{"formula": "monoclinic HfO2", "sg": "P21/c", "case": "Si on Hf's site next to a vacancy of Hf", "xc": "HSE06 hybrid DFT", "remark": "the host may rearrange around Si_Hf–v_Hf(0); Si_Hf–v_Hf can rearrange into a lower defect", "defect magnetic moment μ in the q = 0 state [μ_B]": 0}